First-principles data

GGA-PBEsol predicts that the band of the scissor of CH2 bonded to C and N (mixed with the antisymmetric deformation of CH3 bonded to C; one mode per cell) at the reacting site after the step Si-H* + Hf(NEtMe)4 → Si-NEtMe* + HfH(NEtMe)3 on H-passivated Si(100)-2×1 surface made up of H–Si–Si–H dimers (1.2 nm² cell) (remark: the product may have lower forms) has a harmonic frequency of 1389 cm⁻¹.
r²SCAN+rVV10 predicts that the band of the symmetric C-H stretch of CH2 bonded to two C (mixed with the symmetric C-H stretch of CH3 bonded to C; one mode per cell) at the reacting site after the step O-H* + Si(nPr)Cl3 → O-Si(nPr)Cl2* + HCl on Q³ α-cristobalite SiO2(101) surface (4.9 SiOH nm⁻²) (1.6 nm² cell) (remark: such values missed their lab check in r2SCAN+rVV10; the product may have lower forms) has a harmonic frequency of 3015 cm⁻¹, an anharmonic frequency (Morse estimate) of 2886 cm⁻¹ and a harmonic wavenumber after deuteration (H → D) of 2192 cm⁻¹.